Relaxed structures from a DFT study of interstitial Ag in Ge4SeS3 (P-1)

They can include metastable forms and reference structures, such as a clean host or a free molecule. Learned potentials proposed many of the starting structures, and made any amorphous part.

A periodic cell (AgGe32S24Se8, charge +2, atomic moments summing to 0.7 μB), relaxed in DD-RSH-CAM:
65
Lattice="2.3529 -11.3034 -0.0003 -11.5463 -0.0593 -0.0006 -3.515 2.8268 -10.6645" pbc="T T T"
Ge -12.64 -7.391 -9.636
Ge -6.926 -7.34 -9.54
Ge -4.623 -4.541 -9.499
Ge -5.698 1.009 -9.526
Ge -10.299 -4.641 -9.376
Ge -13.713 -1.931 -9.435
Ge -8.008 -1.809 -9.404
Ge -11.316 0.968 -9.406
S -3.454 -7.84 -9.232
S -13.673 0.487 -9.206
S -9.191 -7.915 -9.098
S -12.688 -5.045 -9.098
S -6.977 -4.966 -9.091
S -10.378 -2.236 -9.074
S -4.587 -2.181 -9.119
S -8.035 0.616 -9.094
Se -0.413 -7.896 -7.217
S -4.955 0.521 -7.221
Se -6.408 -7.78 -7.076
S -4.039 -4.96 -7.138
S -10.85 0.574 -7.057
Ge -4.05 -7.243 -7.018
S -9.77 -5.054 -7.036
Se -1.717 -2.184 -6.932
Se -7.505 -2.127 -6.926
Ge -2.561 0.866 -6.915
Ge -4.971 -1.834 -6.755
Ge -8.501 0.974 -6.76
Ge -9.546 -7.427 -6.735
Ge -1.635 -4.708 -6.748
Ge -7.418 -4.649 -6.705
Ge -10.74 -1.831 -6.721
Ag -2.519 -8.682 -5.71
Ge -9.924 -9.565 -3.915
Ge -7.713 -6.768 -3.899
Ge -11.087 -3.902 -3.934
Ge -5.317 -3.844 -3.927
Ge -8.856 -1.14 -3.946
Ge -3.062 -1.101 -3.938
Ge -4.241 -9.517 -3.705
Ge -1.981 -6.676 -3.696
Se -11.006 -6.437 -3.693
Se -5.204 -6.368 -3.691
Se -12.109 -0.773 -3.705
Se -6.362 -0.698 -3.659
S -7.574 -9.162 -3.575
S -8.72 -3.527 -3.632
S -2.948 -3.488 -3.636
S -1.907 -9.068 -3.275
S -8.101 -6.339 -1.57
S -5.791 -3.528 -1.577
S -0.028 -3.498 -1.587
S -9.253 -0.696 -1.595
S -3.441 -0.727 -1.552
S 1.177 -9.142 -1.55
S -4.783 -9.109 -1.449
S -2.41 -6.218 -1.42
Ge -7.11 -9.619 -1.256
Ge -8.179 -3.92 -1.299
Ge -2.43 -3.8 -1.285
Ge -11.587 -1.171 -1.254
Ge -10.461 -6.778 -1.239
Ge -4.807 -6.655 -1.197
Ge -5.812 -1.136 -1.206
Ge -1.104 -9.686 -1.002

A periodic cell (AgGe32S24Se8, charge +1), relaxed in DD-RSH-CAM:
65
Lattice="2.3529 -11.3034 -0.0003 -11.5463 -0.0593 -0.0006 -3.515 2.8268 -10.6645" pbc="T T T"
Ge -1.111 -7.355 -9.576
Ge -5.74 1.056 -9.562
Ge -6.932 -7.353 -9.529
Ge -4.616 -4.55 -9.475
Ge -10.3 -4.644 -9.364
Ge -13.72 -1.927 -9.435
Ge -8.015 -1.798 -9.407
Ge -11.322 0.96 -9.408
S -3.498 -7.81 -9.198
S -13.686 0.49 -9.225
S -9.212 -7.922 -9.113
S -12.69 -5.039 -9.088
S -6.976 -4.951 -9.083
S -10.378 -2.237 -9.066
S -4.585 -2.182 -9.109
S -8.072 0.625 -9.109
S -4.961 0.512 -7.256
Se -0.434 -7.877 -7.147
S -4.047 -4.939 -7.111
Se -6.448 -7.769 -7.038
Ge -4.086 -7.229 -6.955
S -9.768 -5.059 -7.033
S -10.863 0.576 -7.043
Se -1.717 -2.173 -6.932
Se -7.504 -2.121 -6.931
Ge -2.569 0.877 -6.933
Ge -9.545 -7.446 -6.76
Ge -4.971 -1.825 -6.754
Ge -8.514 0.989 -6.765
Ge -1.635 -4.7 -6.744
Ge -7.413 -4.647 -6.716
Ge -10.741 -1.823 -6.711
Ag -2.554 -8.755 -5.742
Ge -9.911 -9.562 -3.909
Ge -7.702 -6.777 -3.916
Ge -11.076 -3.925 -3.94
Ge -5.314 -3.854 -3.93
Ge -8.842 -1.141 -3.935
Ge -3.057 -1.098 -3.922
Ge -4.272 -9.496 -3.671
Ge -1.971 -6.691 -3.708
Se -10.979 -6.453 -3.694
Se -5.182 -6.382 -3.718
Se -12.1 -0.779 -3.733
Se -6.344 -0.702 -3.685
S -7.558 -9.169 -3.617
S -8.713 -3.533 -3.63
S -2.949 -3.488 -3.638
S -1.9 -9.071 -3.311
S -8.069 -6.344 -1.574
S -5.789 -3.53 -1.586
S -0.025 -3.507 -1.603
S -9.243 -0.694 -1.596
S 1.215 -9.158 -1.54
S -3.441 -0.721 -1.549
S -4.751 -9.111 -1.391
S -2.379 -6.224 -1.415
Ge -7.114 -9.595 -1.262
Ge -8.171 -3.93 -1.303
Ge -2.418 -3.813 -1.291
Ge -11.586 -1.167 -1.275
Ge -10.429 -6.796 -1.241
Ge -4.778 -6.663 -1.205
Ge -5.821 -1.128 -1.237
Ge -1.099 -9.651 -1.022

A periodic cell (AgGe32S24Se8, atomic moments summing to 0.5 μB), relaxed in DD-RSH-CAM:
65
Lattice="2.3529 -11.3034 -0.0003 -11.5463 -0.0593 -0.0006 -3.515 2.8268 -10.6645" pbc="T T T"
Ag -9.97 -3.573 -10.658
Ge -1.095 -7.363 -9.36
Ge -2.217 -1.791 -9.353
Ge -6.775 -7.44 -9.344
Ge -4.491 -4.632 -9.288
Ge -8.107 -1.604 -9.321
Ge -11.353 0.892 -9.285
Ge -5.687 1.099 -9.317
Ge -10.444 -5.543 -9.143
S -6.882 -5.03 -9.053
S -4.6 -2.214 -9.063
S -13.771 0.561 -9.058
S -9.099 -7.878 -8.976
S -3.472 -7.836 -9.022
S -12.855 -5.058 -8.996
S -10.465 -1.748 -8.996
S -8.043 0.779 -8.993
S -5.102 0.633 -7.013
Se -6.32 -7.757 -6.867
Se -0.515 -7.816 -6.913
S -9.76 -5.117 -6.92
S -4.035 -4.988 -6.94
Se -7.536 -2.127 -6.899
Se -1.76 -2.127 -6.876
S -10.931 0.707 -6.902
Ge -3.824 -7.384 -6.671
Ge -7.378 -4.662 -6.74
Ge -1.672 -4.653 -6.667
Ge -5.015 -1.763 -6.73
Ge -10.802 -1.717 -6.659
Ge -2.73 0.969 -6.726
Ge -9.553 -7.511 -6.608
Ge -8.553 1.036 -6.645
Ge -4 -9.559 -4.065
Ge -7.632 -6.783 -4.108
Ge -1.852 -6.798 -4.046
Ge -5.298 -3.844 -3.964
Ge -8.862 -1.032 -4.002
Ge -9.911 -9.522 -3.937
Ge -11.163 -3.839 -3.947
Ge -3.073 -1.091 -3.936
Se -10.952 -6.38 -3.756
Se -5.13 -6.39 -3.817
Se -6.324 -0.751 -3.773
S -1.661 -9.182 -3.678
S -7.535 -9.145 -3.678
S -8.794 -3.418 -3.724
Se -12.11 -0.742 -3.723
S -2.947 -3.485 -3.619
S -8.228 -6.168 -1.791
S -4.503 -9.242 -1.714
S -2.226 -6.349 -1.657
S 1.197 -9.11 -1.584
S -5.861 -3.474 -1.642
S -0.024 -3.461 -1.581
S -9.225 -0.656 -1.633
S -3.458 -0.668 -1.59
Ge -4.49 -6.897 -1.459
Ge -6.924 -9.567 -1.378
Ge -8.281 -3.768 -1.42
Ge -1.19 -9.556 -1.308
Ge 1.03 -6.696 -1.279
Ge -2.404 -3.909 -1.283
Ge -5.842 -1.071 -1.286
Ge -11.598 -1.098 -1.243

A periodic cell (AgGe32S24Se8, charge -1), relaxed in DD-RSH-CAM:
65
Lattice="2.3529 -11.3034 -0.0003 -11.5463 -0.0593 -0.0006 -3.515 2.8268 -10.6645" pbc="T T T"
Ge -1.109 -7.377 -9.445
Ge -2.292 -1.746 -9.414
Ge -6.752 -7.558 -9.29
Ge -4.448 -4.624 -9.321
Ge -8.137 -1.757 -9.334
Ge -11.471 0.986 -9.316
Ge -5.727 1.026 -9.348
Ge -10.455 -4.523 -9.176
S -3.461 -7.85 -9.052
S -4.657 -2.208 -9.053
S -13.873 0.61 -9.055
S -9.149 -7.907 -9.03
S -12.757 -5 -9.006
S -8.131 0.65 -8.995
S -6.767 -5.154 -8.889
S -10.501 -2.156 -8.945
Se -0.571 -7.765 -6.964
S -3.97 -5.02 -6.972
S -10.965 0.646 -6.959
S -5.161 0.635 -7.003
S -9.787 -5.021 -6.938
Se -7.536 -2.174 -6.915
Se -1.824 -2.095 -6.903
Se -6.295 -7.854 -6.83
Ge -9.628 -7.442 -6.697
Ge -3.788 -7.424 -6.676
Ge -5.019 -1.76 -6.701
Ge -2.801 1.015 -6.708
Ge -7.424 -4.676 -6.578
Ge -1.642 -4.613 -6.62
Ge -10.896 -1.728 -6.583
Ge -8.581 0.933 -6.642
Ge -5.382 -3.789 -4.095
Ge -11.04 -3.886 -3.958
Ge -8.832 -1.162 -4.004
Ge -9.896 -9.527 -3.888
Ge -4.124 -9.504 -3.948
Ge -7.647 -6.74 -3.867
Ge -1.856 -6.691 -3.869
Ge -3.112 -1.049 -3.915
Se -10.863 -6.425 -3.825
Se -5.116 -6.288 -3.767
S -8.663 -3.55 -3.776
Se -6.323 -0.757 -3.834
S -1.758 -9.112 -3.667
S -3.027 -3.433 -3.668
Se -12.143 -0.759 -3.71
S -7.533 -9.164 -3.63
S -5.959 -3.464 -1.749
S -9.245 -0.805 -1.653
S -4.572 -9.582 -1.641
S 1.115 -9.089 -1.572
S -8.106 -6.275 -1.581
S -1.975 -6.324 -1.561
S 0.207 -3.55 -1.639
S -3.552 -0.609 -1.588
Ge -6.92 -9.725 -1.351
Ge -4.455 -5.616 -1.406
Ge -2.556 -3.954 -1.364
Ge -8.327 -3.864 -1.413
Ge -1.278 -9.48 -1.339
Ge -10.507 -6.704 -1.333
Ge -11.56 -1.303 -1.28
Ge -5.943 -0.986 -1.324
Ag -5.011 -7.649 -0.084

A periodic cell (AgGe32S24Se8, charge +3), relaxed in DD-RSH-CAM:
65
Lattice="2.3529 -11.3034 -0.0003 -11.5463 -0.0593 -0.0006 -3.515 2.8268 -10.6645" pbc="T T T"
Ge -1.917 -6.794 -10.073
Ag -14.557 2.417 -9.693
Ge -6.837 -7.449 -9.385
Ge -10.283 -4.679 -9.372
Ge -7.988 -1.811 -9.375
Ge -5.798 1.141 -9.366
Ge -4.612 -4.559 -9.321
Ge -2.214 -1.895 -9.332
S -3.796 -7.677 -9.117
S -6.969 -5.029 -9.054
S -12.804 -4.913 -9.147
Ge -11.255 0.874 -9.115
S -9.149 -8.019 -8.983
S -10.355 -2.278 -9.048
S -4.606 -2.159 -9.044
S -8.099 0.62 -8.994
S -13.583 0.39 -8.747
Se -0.576 -7.865 -7.267
S -9.808 -5.107 -7.036
S -4.108 -4.915 -6.962
S -5.199 0.684 -7.038
Se -6.36 -7.828 -6.891
Se -7.504 -2.184 -6.9
Se -1.697 -2.203 -6.855
S -10.793 0.498 -6.773
Ge -9.713 -7.484 -6.724
Ge -7.421 -4.726 -6.699
Ge -10.709 -1.962 -6.664
Ge -5.008 -1.721 -6.701
Ge -3.913 -7.276 -6.628
Ge -1.744 -4.713 -6.649
Ge -8.415 0.967 -6.601
Ge -2.912 1.057 -6.48
Ge -9.613 -9.646 -4.286
Ge -8.672 -1.234 -4.112
Ge -4.144 -9.511 -3.954
Ge -10.927 -3.936 -3.959
Ge -7.65 -6.74 -3.923
Ge -1.926 -6.651 -3.853
Ge -5.252 -3.842 -3.915
Ge -3.068 -1.087 -3.882
S -7.416 -9.171 -3.651
S -1.788 -9.059 -3.652
Se -10.921 -6.468 -3.69
Se -5.133 -6.373 -3.727
Se -6.235 -0.725 -3.728
S -8.582 -3.597 -3.638
S -2.883 -3.466 -3.583
Se -12.064 -0.783 -3.615
S -9.034 -0.744 -1.719
S -4.613 -9.163 -1.582
S -8.034 -6.364 -1.561
S -5.692 -3.54 -1.561
S -3.487 -0.582 -1.563
S 1.006 -9.006 -1.507
S -2.299 -6.26 -1.505
S 0.104 -3.482 -1.535
Ge -11.241 -1.263 -1.402
Ge -6.934 -9.642 -1.332
Ge -1.446 -9.493 -1.307
Ge -8.061 -3.952 -1.261
Ge -2.377 -3.848 -1.251
Ge -4.684 -6.724 -1.238
Ge -10.424 -6.601 -1.221
Ge -5.815 -1.13 -1.227
